First-principles data

CsCd(SCN)3 (P21/c); r²SCAN; bulk modulus divided by modulus of rigidity: 1.83; speed of sound (longitudinal): 2.71 km/s; vt: 1.53 km/s; mean sound velocity vm: 1.70 km/s; Debye temp.: 179 K; minimum lattice thermal conductivity κ_min: 0.40 W m⁻¹ K⁻¹
BiCu4P10 (R3m, no. 160); r²SCAN; B0: 87 GPa
PtSm2BaO5 (P4/mbm, no. 127); r²SCAN; electron effective mass for density of states calculations: 1.4 m_e; conduction-band effective DOS at 300 K: 4e+19 per cm³; energy difference between the first and second conduction bands: 0.00 eV; hole mass: 2.3 m_e; valence-band density-of-states effective mass: 3.1 m_e; Nv at 300 K: 1.4e+20 per cm³
AcNaPo2 (R-3m, no. 166); r2SCAN+rVV10; atomic volume: 38.5 Å³/atom